Calculated properties

1. Au6LaSi2 [No. 123], substitutional In impurity at the Si site (In_Si), 1 in 8: r2SCAN a-axis lattice constant 4.492 Å, unit cell dimension c 8.516 Å, doped-site bond distance d_avg, averaged over the 5 nearest neighbours 2.691 Å, per-atom volume change ΔV/V0 2.286 %
2. CrB2 [No. 194], neutral B vacancy (V_B) (site 2 of 3), 48-atom cell, B-rich: MS0 (remark: doubtful: it includes the strain energy of another functional's geometry) formation energy E_f 1.52 eV